| formula | symmetry | system | functional | remark | result |
|---|---|---|---|---|---|
| N₂O₂Pt | R3̄m | (0001) plane strained biaxially by +3% | HSE06+D3 | doubtful: two programs disagree under rev-vdW-DF2 | lattice parameter c 23.97 Å |
| Al₄As₄SZn | R3m | (0001) in-plane biaxial strain of +2.4%, no out-of-plane cell relaxation | AM05 | - | strain-induced change in total energy 12.85 meV atom⁻¹; average in-plane normal stress (+ tensile, − compressive) 3.708 GPa |
| CoW | Pm-3m | - | r²SCAN | not the ground state; without LO-TO splitting | ω_max(Γ) 225 cm-1 |
| AgCuAl2 | Pmm2 | - | GGA-PBEsol | - | mean atomic volume 14.6 Å^3/atom |